Simulation summary

At the DFT-LDA level, w-GaN:Lu with Lu at 8.33% of cation sites ((0001) film at -2% biaxial strain, one quasi-random Ga44Lu4N48 cell, uniform polarization reversal through the layered hexagonal structure) (remark: the same calculation in r2SCAN+rVV10 missed its lab check; real films switch at far lower fields) shows a forward intrinsic coercive field (maximum-slope estimate from the switching path) of 51.5 MV/cm and a homogeneous-switching coercive field from the path's steepest slope, backward of 52.7 MV/cm. At the DFT-LDA level, polar orthorhombic (Pca21) ZrO2 with Mo on 12.5% of the cation sites and compensating vacancies on 6.25% of the cation sites (stress-free, one quasi-random Zr26Mo4O64 cell, uniform polarization reversal through the tetragonal structure) (remark: the same calculation in r2SCAN+rVV10 missed its lab check; the tetragonal structure is distorted; real films switch at far lower fields) shows a forward intrinsic coercive field (maximum-slope estimate from the switching path) of 33.1 MV/cm and a homogeneous-switching coercive field from the path's steepest slope, backward of 27.9 MV/cm. According to r2SCAN meta-GGA, vacancy-compensated, anion-doped Pca2₁ HfO2 with N on 3.12% of anion sites and 1.56% of O sites empty (stress-free, Hf32O61N2 cell, uniform polarization reversal with the polar and spacer layers swapping roles) (remark: the same calculation in r2SCAN+rVV10 missed its lab check; another path to the same state is lower; real films switch at far lower fields) has a forward intrinsic coercive field (maximum-slope estimate from the switching path) of 19.5 MV/cm and a homogeneous-switching coercive field from the path's steepest slope, backward of 11.3 MV/cm. According to DFT-LDA, Sn-doped polar orthorhombic HfO2 (Pca2₁) with Sn on 25% of cation sites (stress-free, one quasi-random Hf24Sn8O64 cell, uniform polarization reversal with the polar and spacer layers swapping roles) (remark: the same calculation in r2SCAN+rVV10 missed its lab check; real films switch at far lower fields) has a forward intrinsic coercive field (maximum-slope estimate from the switching path) of 9.2 MV/cm and a homogeneous-switching coercive field from the path's steepest slope, backward of 9.3 MV/cm. According to r²SCAN+rVV10, orthorhombic Pca2_1 ZrO2 doped with Ge on 3.12% of the cation sites, with uncompensated vacancies on 1.56% of the O sites (stress-free, one quasi-random Zr31GeO63 cell, uniform polarization reversal with oxygen crossing the cation planes, through Pbcm) (remark: this method missed its lab check; real films switch at far lower fields) has a forward intrinsic coercive field (maximum-slope estimate from the switching path) of 12.8 MV/cm and a homogeneous-switching coercive field from the path's steepest slope, backward of 12.8 MV/cm. At the GGA-PBEsol level, Hf0.5Zr0.5O2:Sc (Pca2₁, 6.25% cation-site substitution, 1.56% of O sites vacant for charge balance) ((001) film at -3% biaxial strain, one quasi-random Hf15Zr15Sc2O63 cell, uniform polarization reversal with oxygen crossing the cation planes, through Pbcm) (remark: the same calculation in r2SCAN+rVV10 missed its lab check; real films switch at far lower fields) shows a forward intrinsic coercive field (maximum-slope estimate from the switching path) of 19.3 MV/cm and a homogeneous-switching coercive field from the path's steepest slope, backward of 18.7 MV/cm. According to DFT-LDA, Sn-doped polar orthorhombic ZrO2 (Pca2₁) with Sn on 18.8% of cation sites (stress-free, one quasi-random Zr26Sn6O64 cell, uniform polarization reversal through the tetragonal structure) (remark: the same calculation in r2SCAN+rVV10 missed its lab check; real films switch at far lower fields) has a forward intrinsic coercive field (maximum-slope estimate from the switching path) of 9.6 MV/cm and a homogeneous-switching coercive field from the path's steepest slope, backward of 8.8 MV/cm. According to r2SCAN meta-GGA, HfO2:Sc (Pca2₁, 12.5% cation-site substitution, 3.12% of O sites vacant for charge balance) (stress-free, one quasi-random Hf28Sc4O62 cell, uniform polarization reversal through the tetragonal structure) (remark: the same calculation in r2SCAN+rVV10 missed its lab check; real films switch at far lower fields) has a forward intrinsic coercive field (maximum-slope estimate from the switching path) of 13.5 MV/cm and a homogeneous-switching coercive field from the path's steepest slope, backward of 9.1 MV/cm. According to r2SCAN meta-GGA, w-AlN:Sc with Sc at 8.33% of cation sites ((0001) film at -2% biaxial strain, one quasi-random Al44Sc4N48 cell, uniform polarization reversal through the layered hexagonal structure) (remark: the same calculation in r2SCAN+rVV10 missed its lab check; real films switch at far lower fields) has a forward intrinsic coercive field (maximum-slope estimate from the switching path) of 43.4 MV/cm and a homogeneous-switching coercive field from the path's steepest slope, backward of 43.4 MV/cm. According to r²SCAN+rVV10, polar orthorhombic (Pca21) ZrO2 with Ca on 3.12% of the cation sites and compensating vacancies on 1.56% of the O sites ((111) film at -2% biaxial strain, one quasi-random Zr31CaO63 cell, uniform polarization reversal with oxygen crossing the cation planes, through Pbcm) (remark: this method missed its lab check; real films switch at far lower fields) has a forward intrinsic coercive field (maximum-slope estimate from the switching path) of 13.3 MV/cm and a homogeneous-switching coercive field from the path's steepest slope, backward of 14.3 MV/cm. At the r²SCAN+rVV10 level, o-Hf0.5Zr0.5O2 (Pca2₁, polar) with 1.56% of O sites vacant and uncompensated (stress-free, one quasi-random Hf16Zr16O63 cell, uniform polarization reversal through the tetragonal structure) (remark: this method missed its lab check; real films switch at far lower fields) shows a forward intrinsic coercive field (maximum-slope estimate from the switching path) of 14.6 MV/cm and a homogeneous-switching coercive field from the path's steepest slope, backward of 14.3 MV/cm. According to DFT-LDA, wurtzite AlN with Zr on 18.8% of the cation sites and compensating vacancies on 6.25% of the cation sites (stress-free, one quasi-random Al36Zr9N48 cell, uniform polarization reversal through the layered hexagonal structure) (remark: the same calculation in r2SCAN+rVV10 missed its lab check; real films switch at far lower fields) has a forward intrinsic coercive field (maximum-slope estimate from the switching path) of 13.3 MV/cm and a homogeneous-switching coercive field from the path's steepest slope, backward of 12.5 MV/cm. At the DFT-LDA level, Ce-doped polar orthorhombic ZrO2 (Pca2₁) with Ce on 6.25% of cation sites ((001) film at -3% biaxial strain, one quasi-random Zr30Ce2O64 cell, uniform polarization reversal through the tetragonal structure) (remark: the same calculation in r2SCAN+rVV10 missed its lab check; real films switch at far lower fields) shows a forward intrinsic coercive field (maximum-slope estimate from the switching path) of 11.5 MV/cm and a homogeneous-switching coercive field from the path's steepest slope, backward of 11.4 MV/cm. According to GGA-PBEsol, ZrO2:Mg (Pca2₁, 3.12% cation-site substitution, 1.56% of O sites vacant for charge balance) ((001) film at -2% biaxial strain, one quasi-random Zr31MgO63 cell, uniform polarization reversal with oxygen crossing the cation planes, through Pbcm) (remark: the same calculation in r2SCAN+rVV10 missed its lab check; real films switch at far lower fields) has a forward intrinsic coercive field (maximum-slope estimate from the switching path) of 14.2 MV/cm and a homogeneous-switching coercive field from the path's steepest slope, backward of 14.2 MV/cm. According to DFT-LDA, w-GaN:B with B at 2.08% of cation sites (stress-free, one quasi-random Ga47BN48 cell, uniform polarization reversal through the layered hexagonal structure) (remark: the same calculation in r2SCAN+rVV10 missed its lab check; real films switch at far lower fields) has a forward intrinsic coercive field (maximum-slope estimate from the switching path) of 38.5 MV/cm and a homogeneous-switching coercive field from the path's steepest slope, backward of 38.5 MV/cm. According to r²SCAN+rVV10, ZrO2 in the polar orthorhombic Pca2_1 structure with Ca replacing 3.12% of the cations and O vacancies on 1.56% (compensating) and 1.56% (uncompensated) of the O sites (stress-free, one quasi-random Zr31CaO62 cell, uniform polarization reversal with oxygen crossing the cation planes, through Pbcm) (remark: this method missed its lab check; real films switch at far lower fields) has a forward intrinsic coercive field (maximum-slope estimate from the switching path) of 13.6 MV/cm and a homogeneous-switching coercive field from the path's steepest slope, backward of 13.4 MV/cm. At the r²SCAN+rVV10 level, polar orthorhombic (Pca21) ZrO2 with Y on 3.12% of the cation sites and Ta on 3.12% of the cation sites (stress-free, one quasi-random Zr30YTaO64 cell, uniform polarization reversal through the tetragonal structure) (remark: this method missed its lab check; real films switch at far lower fields) shows a forward intrinsic coercive field (maximum-slope estimate from the switching path) of 10.4 MV/cm and a homogeneous-switching coercive field from the path's steepest slope, backward of 10.5 MV/cm. According to r2SCAN meta-GGA, wurtzite Al0.67Sc0.33N with Ca on 12.5% of the cation sites and compensating vacancies on 4.17% of the N sites (stress-free, one quasi-random Al26Sc16Ca6N46 cell, uniform polarization reversal through the layered hexagonal structure) (remark: the same calculation in r2SCAN+rVV10 missed its lab check; real films switch at far lower fields) has a forward intrinsic coercive field (maximum-slope estimate from the switching path) of 9.7 MV/cm and a homogeneous-switching coercive field from the path's steepest slope, backward of 6.6 MV/cm. At the r²SCAN+rVV10 level, Ce-doped polar orthorhombic HfO2 (Pca2₁) with Ce on 6.25% of cation sites ((111) film at +1% biaxial strain, one quasi-random Hf30Ce2O64 cell, uniform polarization reversal with the polar and spacer layers swapping roles) (remark: this method missed its lab check; another path to the same state is lower; real films switch at far lower fields) shows a forward intrinsic coercive field (maximum-slope estimate from the switching path) of 14.9 MV/cm and a homogeneous-switching coercive field from the path's steepest slope, backward of 15.1 MV/cm. At the r2SCAN meta-GGA level, polar orthorhombic (Pca21) Hf0.5Zr0.5O2 with Al on 6.25% of the cation sites and compensating vacancies on 1.56% of the O sites ((001) film at -2% biaxial strain, one quasi-random Hf15Zr15Al2O63 cell, uniform polarization reversal with oxygen crossing the cation planes, through Pbcm) (remark: the same calculation in r2SCAN+rVV10 missed its lab check; real films switch at far lower fields) shows a forward intrinsic coercive field (maximum-slope estimate from the switching path) of 17.0 MV/cm and a homogeneous-switching coercive field from the path's steepest slope, backward of 13.5 MV/cm. According to r2SCAN meta-GGA, Hf0.5Zr0.5O2:Y (Pca2₁, 6.25% cation-site substitution, 1.56% of O sites vacant for charge balance) ((111) film at -1% biaxial strain, one quasi-random Hf15Zr15Y2O63 cell, uniform polarization reversal through the tetragonal structure) (remark: the same calculation in r2SCAN+rVV10 missed its lab check; probably an upper bound; real films switch at far lower fields) has a forward intrinsic coercive field (maximum-slope estimate from the switching path) of 10.2 MV/cm and a homogeneous-switching coercive field from the path's steepest slope, backward of 8.4 MV/cm. At the r2SCAN meta-GGA level, ZrO2:Ga (Pca2₁, 6.25% cation-site substitution, 1.56% of O sites vacant for charge balance) (stress-free, one quasi-random Zr30Ga2O63 cell, uniform polarization reversal with oxygen crossing the cation planes, through Pbcm) (remark: the same calculation in r2SCAN+rVV10 missed its lab check; real films switch at far lower fields) shows a forward intrinsic coercive field (maximum-slope estimate from the switching path) of 15.4 MV/cm and a homogeneous-switching coercive field from the path's steepest slope, backward of 13.2 MV/cm. According to GGA-PBEsol, w-GaN:B with B at 8.33% of cation sites ((0001) film at -2% biaxial strain, one quasi-random Ga44B4N48 cell, uniform polarization reversal through the layered hexagonal structure) (remark: the same calculation in r2SCAN+rVV10 missed its lab check; real films switch at far lower fields) has a forward intrinsic coercive field (maximum-slope estimate from the switching path) of 48.9 MV/cm and a homogeneous-switching coercive field from the path's steepest slope, backward of 49.3 MV/cm. At the r2SCAN meta-GGA level, the polar Pca2₁ phase of HfO2 with 12.5 cat.% Nb and N on 6.25% of anion sites (stress-free, one quasi-random Hf28Nb4O60N4 cell, uniform polarization reversal with oxygen crossing the cation planes, through Pbcm) (remark: the same calculation in r2SCAN+rVV10 missed its lab check; real films switch at far lower fields) shows a forward intrinsic coercive field (maximum-slope estimate from the switching path) of 17.7 MV/cm and a homogeneous-switching coercive field from the path's steepest slope, backward of 16.8 MV/cm. At the r2SCAN meta-GGA level, polar orthorhombic (Pca21) ZrO2 with Y on 12.5% of the cation sites and Ta on 12.5% of the cation sites (stress-free, one quasi-random Zr24Y4Ta4O64 cell, uniform polarization reversal with the polar and spacer layers swapping roles) (remark: the same calculation in r2SCAN+rVV10 missed its lab check; another path to the same state is lower; real films switch at far lower fields) shows a forward intrinsic coercive field (maximum-slope estimate from the switching path) of 8.3 MV/cm and a homogeneous-switching coercive field from the path's steepest slope, backward of 9.9 MV/cm. According to DFT-LDA, w-Al0.75Sc0.25N:Ga with Ga at 16.7% of cation sites ((0001) film at +3% biaxial strain, one quasi-random Al28Sc12Ga8N48 cell, uniform polarization reversal through the layered hexagonal structure) (remark: the same calculation in r2SCAN+rVV10 missed its lab check; real films switch at far lower fields) has a forward intrinsic coercive field (maximum-slope estimate from the switching path) of 14.2 MV/cm and a homogeneous-switching coercive field from the path's steepest slope, backward of 13.8 MV/cm. According to r²SCAN+rVV10, hexagonal wurtzite Al0.75Sc0.25N having Mg on 12.5% of its cation sites and compensating vacancies on 4.17% of its N sites (stress-free, one quasi-random Al30Sc12Mg6N46 cell, uniform polarization reversal through the layered hexagonal structure) (remark: this method missed its lab check; real films switch at far lower fields) has a forward intrinsic coercive field (maximum-slope estimate from the switching path) of 12.8 MV/cm and a homogeneous-switching coercive field from the path's steepest slope, backward of 5.1 MV/cm. According to r2SCAN meta-GGA, wurtzite AlN with Sc on 12.5% of the cation sites (stress-free, one quasi-random Al42Sc6N48 cell, uniform polarization reversal through the layered hexagonal structure) (remark: the same calculation in r2SCAN+rVV10 missed its lab check; real films switch at far lower fields) has a forward intrinsic coercive field (maximum-slope estimate from the switching path) of 24.7 MV/cm and a homogeneous-switching coercive field from the path's steepest slope, backward of 24.5 MV/cm. At the r²SCAN+rVV10 level, polar orthorhombic (Pca21) HfO2 with Co on 6.25% of the cation sites and compensating vacancies on 3.12% of the O sites (stress-free, one quasi-random Hf30Co2O62 cell, uniform polarization reversal with oxygen crossing the cation planes, through Pbcm) (remark: this method missed its lab check; real films switch at far lower fields) shows a forward intrinsic coercive field (maximum-slope estimate from the switching path) of 17.0 MV/cm and a homogeneous-switching coercive field from the path's steepest slope, backward of 17.1 MV/cm. According to r²SCAN+rVV10, Hf0.5Zr0.5O2:Mg (Pca2₁, 3.12% cation-site substitution, 1.56% of O sites vacant for charge balance) ((111) film at -2% biaxial strain, one quasi-random Zr16Hf15MgO63 cell, uniform polarization reversal through the tetragonal structure) (remark: this method missed its lab check; the tetragonal structure is distorted; real films switch at far lower fields) has a forward intrinsic coercive field (maximum-slope estimate from the switching path) of 12.1 MV/cm and a homogeneous-switching coercive field from the path's steepest slope, backward of 8.7 MV/cm. According to DFT-LDA, hexagonal wurtzite Al0.67Sc0.33N having Be on 6.25% of its cation sites and compensating vacancies on 2.08% of its N sites (stress-free, one quasi-random Al29Sc16Be3N47 cell, uniform polarization reversal through the layered hexagonal structure) (remark: the same calculation in r2SCAN+rVV10 missed its lab check; real films switch at far lower fields) has a forward intrinsic coercive field (maximum-slope estimate from the switching path) of 9.2 MV/cm and a homogeneous-switching coercive field from the path's steepest slope, backward of 6.5 MV/cm. At the r2SCAN meta-GGA level, wurtzite GaN doped with Hf (6.25% of cation sites), charge-compensated by cation vacancies (2.08% of cation sites) (stress-free, one quasi-random Ga44Hf3N48 cell, uniform polarization reversal through the layered hexagonal structure) (remark: the same calculation in r2SCAN+rVV10 missed its lab check; real films switch at far lower fields) shows a forward intrinsic coercive field (maximum-slope estimate from the switching path) of 31.7 MV/cm and a homogeneous-switching coercive field from the path's steepest slope, backward of 31.7 MV/cm.